First-principles data

Task: estimate the DFT-r2SCAN result for amorphous Zr59Ti16B25 (remark: a learned potential made the glass; this method failed its lab check).
Answer: κ_total(600 K) 8.65 W/m·K

Task: estimate the DFT-r2SCAN result for amorphous Zr54W28Al18 (remark: a learned potential made the glass; this method failed its lab check).
Answer: κ_total(100 K) 1.91 W/m·K, κ_total(150 K) 2.71 W/m·K, κ_total(200 K) 3.48 W/m·K, κ_total(250 K) 4.25 W/m·K, κ_total(400 K) 6.58 W/m·K and κ_total(500 K) 8.15 W/m·K

Q: What does DFT-r2SCAN give for amorphous W67Ni33 (remark: a learned potential made the glass; some cells are partly ordered; this method failed its lab check)?
A: The κ_total(600 K) is 11.3 W/m·K.

Q: What does DFT-r2SCAN give for amorphous W78Al22 (remark: a learned potential made the glass; some cells are partly ordered; this method failed its lab check)?
A: The κ_total(600 K) is 9.32 W/m·K.

Q: What does DFT-r2SCAN give for amorphous Ni63Ir28P9 (remark: a learned potential made the glass; some cells are partly ordered; this method failed its lab check)?
A: The κ_total(600 K) is 15.5 W/m·K.

Task: estimate the DFT-r2SCAN result for amorphous Zr77Ni9Ta6P8 (remark: a learned potential made the glass; this method failed its lab check).
Answer: κ_total(600 K) 9.88 W/m·K

Q: What does DFT-r2SCAN give for amorphous Mo54B30Ti10W6 (remark: a learned potential made the glass; this method failed its lab check)?
A: The κ_total(100 K) is 2.11 W/m·K, the κ_total(150 K) is 3.02 W/m·K, the κ_total(200 K) is 3.86 W/m·K, the κ_total(250 K) is 4.69 W/m·K, the κ_total(400 K) is 7.16 W/m·K and the κ_total(500 K) is 8.84 W/m·K.

Q: What does DFT-r2SCAN give for amorphous Ni55Mo45 (remark: a learned potential made the glass; this method failed its lab check)?
A: The κ_total(100 K) is 2.66 W/m·K, the κ_total(150 K) is 3.82 W/m·K, the κ_total(200 K) is 4.92 W/m·K, the κ_total(250 K) is 6.00 W/m·K, the κ_total(400 K) is 9.22 W/m·K and the κ_total(500 K) is 11.4 W/m·K.

Task: estimate the DFT-r2SCAN result for amorphous W52Ni37Al11 (remark: a learned potential made the glass; some cells are partly ordered; this method failed its lab check).
Answer: κ_total(100 K) 2.04 W/m·K, κ_total(150 K) 2.91 W/m·K, κ_total(200 K) 3.74 W/m·K, κ_total(250 K) 4.56 W/m·K, κ_total(400 K) 7.04 W/m·K and κ_total(500 K) 8.71 W/m·K

Q: What does DFT-r2SCAN give for amorphous Ta38Ti37Ni25 (remark: a learned potential made the glass; this method failed its lab check)?
A: The κ_total(600 K) is 9.72 W/m·K.

Task: estimate the DFT-r2SCAN result for amorphous Ta51Ni49 (remark: a learned potential made the glass; this method failed its lab check).
Answer: κ_total(100 K) 2.02 W/m·K, κ_total(150 K) 2.86 W/m·K, κ_total(200 K) 3.66 W/m·K, κ_total(250 K) 4.45 W/m·K, κ_total(400 K) 6.81 W/m·K and κ_total(500 K) 8.40 W/m·K

Q: What does DFT-r2SCAN give for amorphous Ti40Al35C25 (remark: a learned potential made the glass; this method failed its lab check)?
A: The κ_total(600 K) is 7.59 W/m·K.

Q: What does DFT-r2SCAN give for amorphous Ca59Zr20Ti16P5 (remark: a learned potential made the glass; the alloy has partly unmixed; this method failed its lab check)?
A: The κ_total(100 K) is 1.87 W/m·K, the κ_total(150 K) is 2.68 W/m·K, the κ_total(200 K) is 3.45 W/m·K, the κ_total(250 K) is 4.22 W/m·K, the κ_total(400 K) is 6.47 W/m·K and the κ_total(500 K) is 7.95 W/m·K.

Task: estimate the DFT-r2SCAN result for amorphous Zr68Si32 (remark: a learned potential made the glass; this method failed its lab check).
Answer: κ_total(600 K) 8.00 W/m·K

Task: estimate the DFT-r2SCAN result for amorphous Ni65Ta30B5 (remark: a learned potential made the glass; some cells are partly ordered; this method failed its lab check).
Answer: κ_total(600 K) 9.52 W/m·K

Q: What does DFT-r2SCAN give for amorphous Mo61Cu23Al16 (remark: a learned potential made the glass; some cells are partly ordered; this method failed its lab check)?
A: The κ_total(100 K) is 2.22 W/m·K, the κ_total(150 K) is 3.14 W/m·K, the κ_total(200 K) is 4.02 W/m·K, the κ_total(250 K) is 4.88 W/m·K, the κ_total(400 K) is 7.48 W/m·K and the κ_total(500 K) is 9.25 W/m·K.

Q: What does DFT-r2SCAN give for amorphous W50Si10B40 (at.%) (remark: a learned potential made the glass; this method failed its lab check)?
A: The κ_total(100 K) is 1.71 W/m·K, the κ_total(150 K) is 2.43 W/m·K, the κ_total(200 K) is 3.12 W/m·K, the κ_total(250 K) is 3.81 W/m·K, the κ_total(400 K) is 5.88 W/m·K and the κ_total(500 K) is 7.27 W/m·K.

Q: What does DFT-r2SCAN give for amorphous Ta78Ni22 (remark: a learned potential made the glass; some cells are partly ordered; this method failed its lab check)?
A: The κ_total(600 K) is 10.3 W/m·K.

Q: What does DFT-r2SCAN give for amorphous Mo41W19B40 (remark: a learned potential made the glass; this method failed its lab check)?
A: The κ_total(100 K) is 2.00 W/m·K, the κ_total(150 K) is 2.90 W/m·K, the κ_total(200 K) is 3.76 W/m·K, the κ_total(250 K) is 4.61 W/m·K, the κ_total(400 K) is 7.10 W/m·K and the κ_total(500 K) is 8.75 W/m·K.

Q: What does DFT-r2SCAN give for amorphous W78Ti22 (remark: a learned potential made the glass; some cells are partly ordered; this method failed its lab check)?
A: The κ_total(100 K) is 2.08 W/m·K, the κ_total(150 K) is 2.96 W/m·K, the κ_total(200 K) is 3.82 W/m·K, the κ_total(250 K) is 4.67 W/m·K, the κ_total(400 K) is 7.24 W/m·K and the κ_total(500 K) is 9.00 W/m·K.

Q: What does DFT-r2SCAN give for amorphous Ti50Al50 (remark: a learned potential made the glass; some cells are partly ordered; this method failed its lab check)?
A: The κ_total(600 K) is 7.94 W/m·K.

Task: estimate the DFT-r2SCAN result for amorphous Zr62Nb22Si6P10 (remark: a learned potential made the glass; this method failed its lab check).
Answer: κ_total(600 K) 9.71 W/m·K

Q: What does DFT-r2SCAN give for amorphous W51Y20Pd17Al12 (remark: a learned potential made the glass; the alloy has partly unmixed; this method failed its lab check)?
A: The κ_total(100 K) is 1.62 W/m·K, the κ_total(150 K) is 2.28 W/m·K, the κ_total(200 K) is 2.90 W/m·K, the κ_total(250 K) is 3.52 W/m·K, the κ_total(400 K) is 5.40 W/m·K and the κ_total(500 K) is 6.70 W/m·K.

Q: What does DFT-r2SCAN give for amorphous W45Ta23B32 (remark: a learned potential made the glass; this method failed its lab check)?
A: The κ_total(600 K) is 8.93 W/m·K.

Q: What does DFT-r2SCAN give for amorphous Cr50Al25C25 (at.%) (remark: a learned potential made the glass; this method failed its lab check)?
A: The κ_total(100 K) is 1.64 W/m·K, the κ_total(150 K) is 2.39 W/m·K, the κ_total(200 K) is 3.06 W/m·K, the κ_total(250 K) is 3.69 W/m·K, the κ_total(400 K) is 5.52 W/m·K and the κ_total(500 K) is 6.73 W/m·K.

Q: What does DFT-r2SCAN give for amorphous Ta60Si40 (at.%) (remark: a learned potential made the glass; this method failed its lab check)?
A: The κ_total(600 K) is 8.15 W/m·K.

Q: What does DFT-r2SCAN give for amorphous Al75Y13.3Ni11.7 (remark: a learned potential made the glass; this method failed its lab check)?
A: The κ_total(100 K) is 2.57 W/m·K, the κ_total(150 K) is 3.72 W/m·K, the κ_total(200 K) is 4.80 W/m·K, the κ_total(250 K) is 5.84 W/m·K, the κ_total(400 K) is 8.91 W/m·K and the κ_total(500 K) is 11.0 W/m·K.

Task: estimate the DFT-r2SCAN result for amorphous Nb70Si30 (remark: a learned potential made the glass; this method failed its lab check).
Answer: κ_total(600 K) 9.41 W/m·K

Task: estimate the DFT-r2SCAN result for amorphous Ni61Au22P17 (remark: a learned potential made the glass; the alloy has partly unmixed; this method failed its lab check).
Answer: κ_total(600 K) 13.2 W/m·K

Q: What does DFT-r2SCAN give for amorphous Nb30Cu20Ni20Ti15Zr15 (remark: a learned potential made the glass; this method failed its lab check)?
A: The κ_total(600 K) is 10.6 W/m·K.

Q: What does DFT-r2SCAN give for amorphous Zr63Ta37 (remark: a learned potential made the glass; some cells are partly ordered; this method failed its lab check)?
A: The κ_total(600 K) is 11.7 W/m·K.

Q: What does DFT-r2SCAN give for amorphous Cu59Zr41 (remark: a learned potential made the glass; this method failed its lab check)?
A: The κ_total(100 K) is 1.93 W/m·K, the κ_total(150 K) is 2.72 W/m·K, the κ_total(200 K) is 3.46 W/m·K, the κ_total(250 K) is 4.21 W/m·K, the κ_total(400 K) is 6.46 W/m·K and the κ_total(500 K) is 7.98 W/m·K.